Computed values

TbCoC (P42/mmc), neutral Co vacancy, 24-atom cell, from the pure elements / PBEsol / formation energy 2.64 eV
Ti2MoAu (Fm-3m, cubic), neutral antisite Au on the Ti sublattice, pure-element reservoirs, 32-atom supercell / PBEsol / formation energy 1.04 eV
ordered BiSbS1.5Te1.5 (C2/m, monoclinic), neutral missing S atom (6-fold site), pure-element reservoirs, 30-atom supercell / SevenNet-l3i5+D3(BJ) (machine-learned potential) / formation energy 2.21 eV
BiSb3SeTe5, neutral missing Sb atom (site 3 of 3) in a sheet, pure-element reservoirs, 20-atom supercell / LDA (remark: doubtful: it includes the strain energy of another functional's geometry) / formation energy 1.68 eV